Task: estimate the r2SCAN meta-GGA result for orthorhombic Mg3CrN4 [Pmn2_1, #31].
Answer: magnetic moment 0.00 μB per atom

Q: What does r2SCAN meta-GGA give for Hf6In2N [P-3m1] (remark: the magnetic order is undecided)?
A: The magnetic moment is 0.14 μB per atom.

Q: What does r2SCAN+rVV10 give for SnSiTe3 [P-31m]?
A: The magnetic moment is 0.00 μB per atom.

Q: What does r2SCAN meta-GGA give for cubic Sc4Rh7As6 [Im-3m, #229]?
A: The magnetic moment is 0.00 μB per atom.

Task: estimate the r2SCAN meta-GGA result for orthorhombic Sc2SnSb [Cmcm, #63].
Answer: magnetic moment 0.00 μB per atom

Task: estimate the r2SCAN meta-GGA result for TaWMo [Fmm2].
Answer: magnetic moment 0.00 μB per atom

Task: estimate the r2SCAN+rVV10 result for triclinic SbTeSe3 [P-1, #2].
Answer: magnetic moment 0.00 μB per atom

Q: What does r2SCAN+U+rVV10 give for triclinic K2Cu3Ge5O14 [P-1, #2]?
A: The magnetic moment is 0.00 μB per atom.

Q: What does r2SCAN meta-GGA give for half-Heusler TiNiSn [F-43m]?
A: The magnetic moment is 0.00 μB per atom.

Q: What does r2SCAN meta-GGA give for tetragonal Nb3Cu2 [I4/mmm, #139]?
A: The magnetic moment is 0.00 μB per atom.

Q: What does HSE06 hybrid DFT give for monoclinic CdBe2Te3 [Cc, #9]?
A: The magnetic moment is 0.00 μB per atom.

Q: What does HSE06+D3 give for monoclinic LaV3O9 [P2_1/m, #11]?
A: The magnetic moment is 0.00 μB per atom.

Q: What does r2SCAN meta-GGA give for AlB2-type HfB2 [P6/mmm, #191]?
A: The magnetic moment is 0.00 μB per atom.

Q: What does r2SCAN meta-GGA give for monoclinic Pb4Zr3TiO12 [Pm, #6]?
A: The magnetic moment is 0.00 μB per atom.

Task: estimate the r2SCAN meta-GGA result for Ba2Si3O8 [P21/c].
Answer: magnetic moment 0.00 μB per atom

Q: What does DFT (PBEsol) give for orthorhombic SrNiIn4 [Cmcm, #63]?
A: The magnetic moment is 0.00 μB per atom.

Task: estimate the r2SCAN+rVV10 result for tetragonal AuBi2 [I4/mmm, #139].
Answer: magnetic moment 0.00 μB per atom

Q: What does HSE06 hybrid DFT give for orthorhombic Ba5Bi3O [Fmmm, #69]?
A: The magnetic moment is 0.00 μB per atom.

Q: What does r2SCANh give for low-pressure Mg3BN3?
A: The magnetic moment is 0.00 μB per atom.

Q: What does HSE06 hybrid DFT give for tetragonal LiBC [I4/mcm, #140]?
A: The magnetic moment is 0.00 μB per atom.

Q: What does r2SCAN+rVV10 give for trigonal NaFeAlH6 [P312, #149]?
A: The magnetic moment is 0.00 μB per atom.

Q: What does r2SCAN meta-GGA give for monoclinic VSCl [C2/m, #12]?
A: The magnetic moment is 0.67 μB per atom.

Q: What does DFT (PBEsol) give for tetragonal CaNi2Ge2 [I4/mmm, #139]?
A: The magnetic moment is 0.00 μB per atom.

Q: What does optB86b-vdW give for InSbSe4 [P2/m]?
A: The magnetic moment is 0.00 μB per atom.

Task: estimate the r2SCAN+U result for monoclinic ZnNiP4O12 [C2/c, #15].
Answer: magnetic moment 0.00 μB per atom

Task: estimate the r2SCAN+U result for Sr6Y3Cu8FeO22 [P2/m] (remark: the magnetic order is undecided).
Answer: magnetic moment 0.12 μB per atom

Q: What does r2SCANh give for AgCdAlTe3 [Cm]?
A: The magnetic moment is 0.00 μB per atom.

Task: estimate the r2SCAN meta-GGA result for tetragonal Ti2Zn3Al3 [P4mm, #99].
Answer: magnetic moment 0.00 μB per atom

Task: estimate the r2SCAN meta-GGA result for ZrTaSb [I4/mmm].
Answer: magnetic moment 0.00 μB per atom

Task: estimate the r2SCAN meta-GGA result for cubic Pd7Ge [Fm-3m, #225].
Answer: magnetic moment 0.00 μB per atom

Task: estimate the HSE06 hybrid DFT result for trigonal Bi2Sn2Te5 [P-3m1, #164].
Answer: magnetic moment 0.00 μB per atom

Task: estimate the HSE06 hybrid DFT result for Bi3GaS6 [Cmc21].
Answer: magnetic moment 0.00 μB per atom